We ran HSE06 on a neutral In vacancy (12-fold site) in Rh$_{2}$In$_{5}$ (C2/m) (simulation box of 28 atoms) and found that its density of states within about 0.4 eV of the Fermi energy is 0.241 states/eV per atom.

When a neutral Ni vacancy (14-fold site) in Pt$_{2}$Ni$_{3}$Al$_{5}$ (P4/mmm) (simulation box of 40 atoms) is calculated with r2SCAN+rVV10, the density of states within about 0.4 eV of the Fermi energy is 0.377 states/eV per atom.

We ran optPBE-vdW on Cs$_{2}$WClBr$_{5}$ (I4mm) and found that its density of states within about 0.4 eV of the Fermi energy is 0.855 states/eV per atom.

We ran r2SCAN on a neutral Bi vacancy in Y5Ni2Bi (Fmmm) (32-atom cell) and found that its density of states within about 0.4 eV of the Fermi energy is 0.951 states/eV per atom.

When Ca$_{2}$MgPt$_{4}$Sn$_{3}$ (P-4m2) is calculated with HSE12s, the density of states within about 0.4 eV of the Fermi energy is 0.420 states/eV per atom.

We ran PBEsol+SOC on NiAl2O4 (Fd-3m) and found that its density of states within about 0.4 eV of the Fermi energy is 0.430 states/eV per atom, its maximum site-projected spin moment is 1.557 μB and its largest orbital moment magnitude on any atom is 0.236 μB.

We ran PBEsol on SrCaPd$_{6}$Ga (Cm) and found that its density of states within about 0.4 eV of the Fermi energy is 0.399 states/eV per atom, its Hill shear modulus is 36.86 GPa, its polycrystalline Young's modulus (Hill) is 99.43 GPa, its Γ-point frequency of the computational cell's topmost phonon branch is 268.6 cm⁻¹, its mixing energy relative to Ca$_{2}$Pd$_{6}$Ga and Sr$_{2}$Pd$_{6}$Ga in the C2/m structure is 3.295 meV per atom and its Poisson's ratio (Voigt–Reuss–Hill average) is 0.349.

We ran HSE06 on a neutral Cu-on-Mn antisite defect in MnCu$_{2}$O$_{5}$ (C2/m) (simulation box of 32 atoms) and found that its density of states within about 0.4 eV of the Fermi energy is 0.207 states/eV per atom.

When Sc$_{3}$GeS$_{2}$ (P-3m1) is calculated with PBEsol, the density of states within about 0.4 eV of the Fermi energy is 0.474 states/eV per atom.

We ran BEEF-vdW on a Hg-for-Al substitution (next to 10 Al and 2 Ta) in TaAl$_{7}$ (Fm-3m) (sublattice concentration 1/56) and found that its density of states within about 0.4 eV of the Fermi energy is 0.606 states/eV per atom.

We ran r2SCAN on IrNiCu2Al4 (Cmm2) and found that its density of states within about 0.4 eV of the Fermi energy is 0.272 states/eV per atom.

We ran r2SCAN on BaSrMg4 (F-43m) and found that its density of states within about 0.4 eV of the Fermi energy is 0.779 states/eV per atom.

We ran r2SCAN+rVV10+SOC on a Cd-for-Si substitution in Y$_{5}$Si$_{3}$ (P6$_{3}$/mcm) (doped with 8.33% cadmium) and found that its density of states within about 0.4 eV of the Fermi energy is 0.629 states/eV per atom.

When a neutral Ir vacancy in Ir$_{2}$RhGa$_{6}$ (P-3m1) (simulation box of 36 atoms) is calculated with HSE06, the density of states within about 0.4 eV of the Fermi energy is 0.357 states/eV per atom.

We ran SOGGA on a Fe-for-Pt substitution (12-fold site) in TiPt$_{2}$CuAl$_{2}$ (P2/m) (sublattice concentration 1/12) and found that its density of states within about 0.4 eV of the Fermi energy is 0.504 states/eV per atom, its spin polarisation of the electronic states near the Fermi level is -13.83 % and its maximum site-projected spin moment is 2.372 μB.

When Ti3VN4 (Pm-3m) is calculated with LDA, the density of states within about 0.4 eV of the Fermi energy is 0.528 states/eV per atom and the maximum site-projected spin moment is 0.000 μB.

We ran r2SCAN on ScFe$_{12}$ (Immm) and found that its density of states within about 0.4 eV of the Fermi energy is 0.624 states/eV per atom, its spin polarisation of the electronic states near the Fermi level is -47.14 % and its maximum site-projected spin moment is 2.899 μB.

When a Pb-for-Sn substitution (next to 3 Ni and 3 Pd) in PdAuNiSn$_{2}$ (P3m1) (sublattice concentration 1/12) is calculated with PBEsol, the density of states within about 0.4 eV of the Fermi energy is 0.383 states/eV per atom.

When Cu substituting for Si in TaSi2 (P3212) (1 in 18) is calculated with HSE06, the density of states within about 0.4 eV of the Fermi energy is 0.215 states/eV per atom.

When a neutral Si vacancy (next to 2 Hf, 6 Si and 4 Ti) in HfTi$_{3}$Ni$_{3}$Si$_{5}$ (Pm) (simulation box of 24 atoms) is calculated with r2SCAN+SOC, the density of states within about 0.4 eV of the Fermi energy is 0.661 states/eV per atom.

We ran PBEsol on a W-for-Hf substitution in Al$_{4}$Hf$_{2}$NbC$_{6}$ (R-3m) (sublattice concentration 1/8) and found that its density of states within about 0.4 eV of the Fermi energy is 0.184 states/eV per atom.

When Sc2CoRuC4 (P-4m2) is calculated with optB88-vdW, the density of states within about 0.4 eV of the Fermi energy is 0.512 states/eV per atom.

When Sr3Zn3CdIn2Ga6 (C2) is calculated with SOGGA11, the density of states within about 0.4 eV of the Fermi energy is 0.322 states/eV per atom.

When Ba substituting for Sr (3-fold site) in Sr5As3 (P63/mcm) (1 in 20) is calculated with v2-sregTM, the density of states within about 0.4 eV of the Fermi energy is 0.268 states/eV per atom.